First-principles data

crystal, symmetry, system, functional, remark, result
alpha-aluminium oxide, R-3c, "interstitial tantalum (Ta_i), net spin 1 μB at charge +4 and 0 μB at charge +3", r2SCAN, the same atoms are lower as another defect; an unsure charge correction; one vibration describes it poorly; such values missed their lab check, "electron–phonon coupling strength (Huang–Rhys factor) in charge state +4, from the geometry of charge state +3 33; effective vibrational energy ħΩ of the charge +4 state along the +4/+3 configuration coordinate 33 meV; electron–phonon coupling strength (Huang–Rhys factor) in charge state +3, from the geometry of charge state +4 43; effective vibrational energy ħΩ of the charge +3 state along the +4/+3 configuration coordinate 51 meV; emission bandwidth at 0 K for electron capture by a center of charge +4 0.59 eV; full width at half maximum of the emission band at 0 K for hole capture at charge +3 0.59 eV"
4H-carborundum, -, "vacancy–fluorine complex (V_C–F_C), on the quasi-cubic site of C and the quasi-cubic site of C, net spin 1 μB at charge 0 and 0 μB at charge -1", DD-r²SCAN, one vibration describes it poorly; such values missed their lab check, "electron–phonon coupling strength (Huang–Rhys factor) in charge state 0, from the geometry of charge state -1 20; effective vibrational energy ħΩ of the charge 0 state along the 0/-1 configuration coordinate 32 meV; electron–phonon coupling strength (Huang–Rhys factor) in charge state -1, from the geometry of charge state 0 19; effective vibrational energy ħΩ of the charge -1 state along the 0/-1 configuration coordinate 29 meV"
α-quartz silicon dioxide, -, "lithium–zirconium complex (Li_i–Zr_Si), net spin 1 μB at charge 0 and 0 μB at charge -1", r2SCAN, one vibration describes it poorly; such values missed their lab check, "electron–phonon coupling strength (Huang–Rhys factor) in charge state 0, from the geometry of charge state -1 55; effective vibrational energy ħΩ of the charge 0 state along the 0/-1 configuration coordinate 58 meV; effective vibrational energy ħΩ of the charge -1 state along the 0/-1 configuration coordinate 39 meV; full width at half maximum of the emission band at 0 K for hole capture at charge -1 0.53 eV"
hexagonal lanthanum(III) oxide, P-3m1, "substitutional iron on the lanthanum site (Fe_La), net spin 7 μB at charge +2 and 6 μB at charge +1", DD-r²SCAN, one vibration describes it poorly; such values missed their lab check, "electron–phonon coupling strength (Huang–Rhys factor) in charge state +2, from the geometry of charge state +1 52; effective vibrational energy ħΩ of the charge +2 state along the +2/+1 configuration coordinate 16 meV; electron–phonon coupling strength (Huang–Rhys factor) in charge state +1, from the geometry of charge state +2 57; effective vibrational energy ħΩ of the charge +1 state along the +2/+1 configuration coordinate 20 meV; emission bandwidth at 0 K for electron capture by a center of charge +2 0.44 eV"
HfO2, Pca21, "C on O's site, on the O site with 3 Hf neighbours at a mean 2.10 Å, net spin 0 μB at charge 0 and 1 μB at charge -1, in a metastable form at charge -1", HISS, a lower electronic state was found; one vibration describes it poorly; such values missed their lab check, "electron–phonon coupling strength (Huang–Rhys factor) in charge state 0, from the geometry of charge state -1 24; effective vibrational energy ħΩ of the charge 0 state along the 0/-1 configuration coordinate 50 meV; electron–phonon coupling strength (Huang–Rhys factor) in charge state -1, from the geometry of charge state 0 93; effective vibrational energy ħΩ of the charge -1 state along the 0/-1 configuration coordinate 36 meV; full width at half maximum of the emission band at 0 K for hole capture at charge -1 0.39 eV"
diamond cubic Si, Fd-3m, "As on Si's site next to As on Si's site, net spin 1 μB at charge +1 and 0 μB at charge 0", DD-r²SCAN, it has rearranged away from the named sites; the pair isn't bound at some charges; one vibration describes it poorly; such values missed their lab check, "electron–phonon coupling strength (Huang–Rhys factor) in charge state +1, from the geometry of charge state 0 50; effective vibrational energy ħΩ of the charge +1 state along the +1/0 configuration coordinate 15 meV; electron–phonon coupling strength (Huang–Rhys factor) in charge state 0, from the geometry of charge state +1 7.2; effective vibrational energy ħΩ of the charge 0 state along the +1/0 configuration coordinate 11 meV"